First-principles data

| formula | system | functional | remark | result |
|---|---|---|---|---|
| amorphous In-Ga-Zn-O (In:Ga:Zn = 5:1:6) | In atom (neighbours O at 2.11, 2.15, 2.16, 2.17, 2.25 and 2.29 Å; nearest metal Zn at 2.95 Å), melt-quench model no. 2, without defects | HSE06 ΔSCF on r2SCAN geometries | not checked against measurements; a learned potential made the glass | core-level In 3d binding-energy shift (relative to its element's mean in the defect-free film) -0.08 eV |
| amorphous In-Ga-Zn-O (In:Ga:Zn = 1:4:1) | metal with a share of the trapped electrons at interstitial H (charge -1; with two electrons trapped on metals) | HSE06 ΔSCF on r2SCAN geometries | not checked against measurements; a learned potential made the glass; without the cell's charged background, about 0.2 eV higher per unit of positive charge; some sites may ionize in a larger cell; most sites include a lasting rearrangement of the glass; most sites are probably less stable than at charge +1 | core-level In 3d binding-energy shift (relative to its element's mean in the defect-free film, mean over 9 sites where that is In) -0.55 eV; core-level In 3d binding-energy shift (relative to its element's mean in the defect-free film, lowest of 9 sites where that is In) -0.99 eV; core-level In 3d binding-energy shift (relative to its element's mean in the defect-free film, highest of 9 sites where that is In) -0.08 eV |
| amorphous In-Ga-Zn oxide (In:Ga:Zn = 3:1:2) | In atom (with a share of the trapped electrons; neighbours O at 2.11, 2.19, 2.27 and 2.34 Å; nearest metal Zn at 2.88 Å; 1.99 Å from the defect) at an O vacancy (charge 0; the missing O was bonded to 2 In and 2 Zn; nearest metals Zn at 1.7 Å, In at 2.0 Å, Zn at 2.3 Å, In at 2.5 Å and In at 3.2 Å) | LAK ΔSCF on r2SCAN geometries | not checked against measurements; a learned potential made the glass; it may ionize in a larger cell | core-level In 3d binding-energy shift (relative to its element's mean in the defect-free film) -0.56 eV |
| amorphous In-Ga-Zn-O (In:Ga:Zn = 10:1:1) | In atom (with a share of the trapped electrons; neighbours O at 2.07, 2.13 and 2.13 Å; H at 2.34 Å; nearest metal In at 2.97 Å; 1.66 Å from the defect) at an O vacancy holding one H (charge -1; as H on metal; the missing O was bonded to 3 In and 1 Zn; nearest metals In at 1.7 Å, In at 2.0 Å, In at 2.3 Å, In at 3.5 Å and In at 3.9 Å) | HSE06 ΔSCF on r2SCAN geometries | not checked against measurements; a learned potential made the glass; it may ionize in a larger cell; metals trap two of the electrons, and in HSE06 such forms are almost never as stable as charge +1; without the cell's charged background, about 0.2 eV higher per unit of positive charge | core-level In 3d binding-energy shift (relative to its element's mean in the defect-free film) -0.31 eV |